the CN/ScSi(010) adlayer (Sc/Si-terminated substrate, cell axes c < a < b) (slab cell with a surface area of 1.16 nm²) was studied in RPBE//rev-vdW-DF2 (remark: not checked against measurements), where its ΔE<sub>f</sub> per adsorbate at θ = 0.9 nm⁻² (ref. CH<sub>4</sub>(g), NH<sub>3</sub>(g), H<sub>2</sub>(g)) equals 1.57 eV, its ΔE<sub>f</sub> per adsorbate at θ = 3.4 nm⁻² (ref. CH<sub>4</sub>(g), NH<sub>3</sub>(g), H<sub>2</sub>(g)) equals 1.70 eV, its ΔE<sub>f</sub> per adsorbate at θ = 4.3 nm⁻² (ref. CH<sub>4</sub>(g), NH<sub>3</sub>(g), H<sub>2</sub>(g)) equals 1.83 eV, its ΔE<sub>f</sub> per adsorbate at θ = 5.2 nm⁻² (ref. CH<sub>4</sub>(g), NH<sub>3</sub>(g), H<sub>2</sub>(g)) equals 1.98 eV and its ΔE<sub>f</sub> per adsorbate at θ = 6.9 nm⁻² (ref. CH<sub>4</sub>(g), NH<sub>3</sub>(g), H<sub>2</sub>(g)) equals 2.36 eV.